Simulation summary

crystal & case & method & remark & result \\
\hline
amorphous SiO2 with a surface OH density of 4.1 nm⁻² & band of the Hf-N stretch of N bonded to two C and Hf (mixed with the rock of CH3 bonded to N; the higher in wavenumber of 2 such; one mode per cell) at the reacting site before the step O-H* + O-Hf(C5H5)(NMe2)2* → (O)2Hf(C5H5)(NMe2)* + HNMe2 (earlier: HfCp(NMe2)3 binds at O-H and loses NMe2 as HNMe2), A_cell = 1.5 nm² & DFT (PBEsol) & not checked against measurements; one small patch, and a learned potential made the glass & absolute IR intensity A per cell (E-field perpendicular to the surface) 0.6 km/mol \\
otherwise H-passivated Si(001)-(2×1) surface & band of the rock of GeH3 bonded to Si (mixed with the rock of GeH3 bonded to Ge; motion of the slab's own bonds; 2 modes per cell) at the reacting site after the step Ge2H6(g) → GeH3* + GeH3* (at neighbouring atoms of two dimers in one row (bare Si and bare Ge)), A_cell = 2.4 nm² & DFT (PBEsol) & not checked against measurements; the product may have lower forms; rough, from few k-points & IIR per cell (in-plane, x + y) 3.9 km/mol \\